compound	symmetry	system	method	remark	result
Si0.5Ge0.5(100)-(2×1):F (one F per dimer atom)	-	etch step (*Ge)(*GeF)(*Si)SiF + HF(g) → (*GeF)(*Si)SiF2 + *GeH (HF breaking the Si-Ge back bond), at the Si that starts bonded to F at 1.59, Si at 2.35, Ge at 2.39 and Ge at 2.47 Å, whose 2.39 Å bond breaks, 1.22 nm² cell	r2SCAN+rVV10	one random arrangement of the alloy	Si-F distance at the transition state (a bond that the reaction forms) 1.86 Å; Ge-H distance at the transition state (a bond that the reaction forms) 1.99 Å; scissile F–H bond length in the transition structure 1.05 Å; scissile Si–Ge bond length in the transition structure 2.83 Å; lower limit on the imaginary-mode frequency νi at the saddle point 369 cm^-1
BiSbTe3	P2/m	Ta on Bi's site, an ordered alloy	r2SCAN+rVV10 with HSE06 band edges	an unsure finite-size correction; spin-orbit coupling matters here, and is left out; less sure for a partly filled d or f shell; a charge may not be stable; this method missed its lab check	(2+/+) CTL above the VBM 0.45 eV; (2+/+) CTL below the CBM 0.16 eV; (+/0) CTL above the VBM 0.51 eV; (+/0) CTL below the CBM 0.09 eV